TM gives PtPdPb4 (P4/mmm) a density of states within about 0.2 eV of the Fermi level of 0.541 states/eV per atom.
PBEsol+SOC gives CaFe₃O₄ (No. 221) (magnetic configuration: parallel) a density of states within about 0.2 eV of the Fermi level of 0.705 states/eV per atom, a largest spin moment on one atom of 3.585 μB and a largest orbital moment on one atom, in size of 0.085 μB.
LDA predicts that Nb6GaPt (Pm-3) has a density of states within about 0.2 eV of the Fermi level of 1.499 states/eV per atom.
r²SCAN+D3(BJ) gives Re3S3Se2Te (Cm) a density of states within about 0.2 eV of the Fermi level of 0.324 states/eV per atom.
LAK gives Nb₂MoN₃ (No. 139) a density of states within about 0.2 eV of the Fermi level of 0.521 states/eV per atom.
r²SCAN predicts that Ag₂Cu₅ (No. 139) (initial space group I4/mmm) has a density of states within about 0.2 eV of the Fermi level of 0.283 states/eV per atom.
HSE12 predicts that La₃SnN₂ (No. 139) (at the lattice parameters of La₃SnO₂) has a density of states within about 0.2 eV of the Fermi level of 0.295 states/eV per atom.
TM gives ZrNb3WN5 (Imm2) a density of states within about 0.2 eV of the Fermi level of 0.317 states/eV per atom.
WC predicts that Ti5Ge2Si3 (P2/m) (at 4.5 GPa) (remark: doubtful) has a density of states within about 0.2 eV of the Fermi level of 0.545 states/eV per atom.
GGA-PBEsol predicts that Cr2PtB2 (Immm) (on the lattice of Cr2NiB2) has a density of states within about 0.2 eV of the Fermi level of 0.637 states/eV per atom.
GGA-PBEsol gives TaCoAg (No. 63) (uniaxial strain ε = -1.6% along [010]) a density of states within about 0.2 eV of the Fermi level of 0.670 states/eV per atom, an energy relative to the unstrained cell of 2.274 meV/atom and a uniaxial stress, positive in tension of -2.892 GPa.
WC gives Ti₃Te (No. 223) (uniaxial strain ε = +1% along [001]) a density of states within about 0.2 eV of the Fermi level of 1.534 states/eV per atom.
vdW-DF3-opt2 predicts that Pd₇Cu (No. 139) has a density of states within about 0.2 eV of the Fermi level of 1.551 states/eV per atom.
SOGGA gives Al₅N₃P₂ (No. 139) a density of states within about 0.2 eV of the Fermi level of 0.148 states/eV per atom.
TPSS predicts that PtGe₂ (No. 58) has a density of states within about 0.2 eV of the Fermi level of 0.358 states/eV per atom.
TASK predicts that WPt3 (Pm-3n) has a density of states within about 0.2 eV of the Fermi level of 0.297 states/eV per atom.